DFT results

r²SCAN+rVV10 predicts that Ba$_{2}$CuAuSb$_{2}$ (space group No. 187) has a plasma frequency ω$_{p}$ of 0.63 eV, a root mean square (RMS) electron velocity on the Fermi surface of 3.16 ×10⁵ m/s, a ρλ of 471 ×10⁻¹⁶ Ω m², a minimum plasma energy ħω_p of 0.31 eV, a maximum plasma frequency of 0.74 eV and a figure of merit ρλ along the optimal transport axis of 366 ×10⁻¹⁶ Ω m².
r2SCAN predicts that SrLa$_{2}$Pt (space group No. 166) has an interband part of Im ε(ω) at a photon energy of 0.5 eV of 59, an interband part of Im ε(ω) at a photon energy of 0.75 eV of 48, an interband part of Im ε(ω) at a photon energy of 1 eV of 38, an interband part of Im ε(ω) at a photon energy of 1.25 eV of 26, an interband part of Im ε(ω) at a photon energy of 1.5 eV of 16 and an interband part of Im ε(ω) at a photon energy of 2 eV of 9.6.